First-principles data

* Mo on S's site beside a vacancy of S across the layer in free-standing monolayer 2H-MoS2: r²SCAN+rVV10 (remark: not checked against measurements) pair binding energy for neutral pair from neutral constituents (positive means attraction) -0.07 eV
* Mn on W's site beside an adatom of H in free-standing monolayer 2H-WSe2: r²SCAN+rVV10 (remark: the same atoms are lower as another defect; not checked against measurements) pair binding energy for neutral pair from neutral constituents (positive means attraction) 1.44 eV